Calculated properties

## bare amorphous HfO2, reaction HfCp(NMe2)3 → Hf(C5H5)(NMe2)2* + NMe2* (HfCp(NMe2)3 = (cyclopentadienyl)tris(dimethylamido)hafnium), 1.19 nm² cell
rev-vdW-DF2//r²SCAN+rVV10 results
remark: r2SCAN+rVV10 missed its lab check on barriers; one patch of a glass that a learned potential made
energy of the transition state with respect to the separated reactants: -2.29 eV